Calculated properties

compound & space group & case & functional & remark & result \\
\hline
Ir(111)-(2×2) with 0.25 ML of O in fcc sites & - & N atom (bonded to O of the surface) of reacted NF3 (split into NO (with O from the slab, with no bond to the surface) and 3 × F (on Ir)), at a coverage of 0.98/nm² & r2SCAN ΔSCF on r2SCAN+rVV10 geometries & its lab check passed, but had no case like this; other products may be lower & core-level N 1s binding energy (from the Fermi level, calibrated to one measured line) 400.79 eV \\
clean W(110) & - & reaction nPrCOOH → C4H7O* + O* + H* (in which further bonds part too; nPrCOOH = butanoic acid), 1.13 nm² slab cell, gas phase at 10 Pa & transition-state theory on optB88-vdW//r2SCAN+rVV10 & r2SCAN+rVV10 missed its lab check on sticking probabilities; other bonds change too; with estimated vibrations & log10 of the reverse rate constant in s⁻¹ (250 °C) -17.8 \\
V_O defect in amorphous In-Ga-Zn oxide, In/Ga/Zn = 3/2/1 & - & EF at CBM, ½O₂ as reference state, 174-atom structure no. 4 & HSE06 & a learned potential made the glass; not checked against measurements; corrected for the glass's own relaxation; a lower path may be missing & lowest formation energy plus long-range migration barrier (charge +2) 3.21 eV \\
m-HfO₂ & - & (Mg_Hf–V_O) defect complex, charge +1, spin 1/2, on the O site with 3 Hf at a mean 2.08 Å, about C1 symmetry, nucleus: Hf with 7 O at 2.02 to 2.24 Å, 2.18 Å from the atom with the most spin & DD-PBE0 on HSE06 geometries & this charge is never the stable one & net spin on the atom (in its Voronoi cell) -0.010 electrons \\
ferroelectric orthorhombic ZrO₂ & - & Si_O defect, site 4a (3 Zr, 1 O neighbours, ⟨d⟩ = 2.23 Å), growth regime that favours it most, Δμ(Si) = -0.07 eV, Δμ(O) = -4.64 eV & r2SCAN with HSE06 band edges & not checked against measurements & formation energy with Fermi level at valence band top (charge +4) -9.09 eV; formation energy with Fermi level at valence band top (charge +3) -5.43 eV; formation energy with Fermi level at valence band top (charge +2) -2.28 eV; formation energy with Fermi level at valence band top (charge +1) 1.56 eV; formation energy with Fermi level at valence band top (charge 0) 5.44 eV; formation energy with Fermi level at valence band top (charge -1) 10.10 eV \\
reaction 13/2 RhSi(s) + Rh(acac)(CO)2(g) → 3/2 Rh5Si3(s) + 2 SiO2(s) + 21/4 C(s) + 7/4 CH4(g) & - & acac: acetylacetonate & optB88-vdW//rev-vdW-DF2 & this method missed its lab check, putting depositions too far uphill & electronic reaction energy -11.12 eV; reaction free energy with each gas at 1 bar (200 °C) -10.94 eV; reaction free energy with each gas at 1 bar (300 °C) -10.90 eV; reaction free energy with each gas at 1 bar (400 °C) -10.84 eV \\
WO₂Cl₂ + CH₃OH → WO₂(CH₃O)Cl + HCl (gas-phase protonolysis) & - & - & ωB97X-D3(BJ) & - & W-O distance (new bond in the first product) 1.85 Å; W-O Mayer bond order (new bond in the first product) 1.09; Hirshfeld charge on the W in the first product 0.84 e; H-Cl distance (new bond in the second product) 1.28 Å; H-Cl Mayer bond order (new bond in the second product) 0.99 \\
Hf-O bond breaking by HF₂⁻(aq) in HfO₂ modeled as a Hf(OH)₃-OHf(OH)₃ cluster & - & no further explicit waters, etchant at 1 mol/L, a path on which the metal first binds the new group & PBE0-D3(BJ)/SMD//B3LYP-D4 & this method missed its lab check; the change with temperature is unreliable; the metal has fewer neighbors than in many solids, so may react far more easily than its film; the metal may hold too few waters; with so few waters the separated reactants lie too high, so the etchant seems too reactive; ωB97M-V's barriers on metals are below measured ones; forms with a further bridge, which can be much lower, were left out & log10 of the Eyring rate per bond in s⁻¹ (80 °C, 1 mol/L of etchant) 4.2 \\
4H-SiC & P6₃mc, hexagonal & (C_Si–P_Si) defect complex, 4H polytype, charge +1, C1 symmetry, local vibrational mode: the 2nd highest of 7, mostly of atoms other than the defect's C and P, in a phonon gap & HSE06 at r2SCAN's lattice & its lab check passed, but had no case like this & harmonic wavenumber 725 cm-1 \\
a-In–Ga–Zn–O with cation ratio In:Ga:Zn = 1:3:2 & - & O atom (bonded to 2 Ga and 1 Zn at 1.83 to 1.95 Å), pristine, quenched model 2 & r2SCAN & such values missed their lab check; a learned potential made the glass & quadrupole coupling C_Q of ¹⁷O 5.08 MHz; field-gradient asymmetry η 0.36 \\
SF₅⁻ + Cl dissociation channel of electron attachment to an isolated SF₅Cl molecule & - & - & B2GP-PLYP-D3(BJ)//ωB97X-D3(BJ) & not checked against measurements & thermochemical threshold energy at 0 K -1.70 eV \\
amorphous InGaZnO4 of low density (5.53 g/cm³) & - & O atom (neighbours Ga at 1.83 Å (which has 4 O), In at 2.13 Å (5 O), In at 2.13 Å (5 O)), defect-free, quenched sample 4 & r2SCAN & not checked against measurements; a learned potential made the glass & initial-state O 1s binding-energy shift (relative to its element's mean in the defect-free film) -0.38 eV \\